Calculated properties

formula, space group, theory, remark, formation energy [eV per atom]
Se6 Ti1 Zr2, #164, GGA-PBE, -, -0.94
InGa2As2Sb, P3m1, LDA, -, -0.19
Cu1 Mg1 S1 Se1, #156, GGA-PBE, -, -0.70
Bi1 Pt6 Sb1, #107, LDA, doubtful: it includes the strain energy of another functional's geometry, -0.03